1. dimerized Si(100) (2×1) fully covered by NH<sub>2</sub>/H pairs, one per dimer, with the NH<sub>2</sub> groups in line along one side of the row, surface Si atom (bonded to H and 2 Si, and to C of the adsorbate; 1.6 Å below the adsorbate-free surface's top heavy atom) beside reacted acetic acid (inserted into a surface Si-Si bond), adsorption density 0.85 nm⁻²: PBEsol ΔSCF on r2SCAN+rVV10 geometries (remark: other products may be lower) Si 2p3/2 binding energy (referenced to the vacuum level of the adsorbate-free surface, calibrated to one measured line) 103.84 eV, ΔE<sub>B</sub>(Si 2p3/2) relative to the substrate line 0.45 eV
2. dried amorphous SiO2, with strained, exposed Si and 1.4 free OH per nm², surface Si atom (bonded to 4 O, and to O of the adsorbate; 1.5 Å below the adsorbate-free surface's top heavy atom) beside intact adsorbed acetylacetone (enol), coverage 0.69 per nm²: r2SCAN ΔSCF on r2SCAN+rVV10 geometries (remark: its lab check passed, but had no case like this; one small patch, and a learned potential made the glass; the surface is metastable, as it has a lower form; at best metastable, as a reacted form is lower) Si 2p3/2 binding energy (referenced to the vacuum level of the adsorbate-free surface, calibrated to one measured line) 109.35 eV, ΔE<sub>B</sub>(Si 2p3/2) relative to the substrate line 0.53 eV, initial-state part of BE(Si 2p3/2) − BE(substrate Si 2p3/2) 0.79 eV, core-hole screening contribution to the Si 2p3/2 BE shift relative to the substrate signal -0.26 eV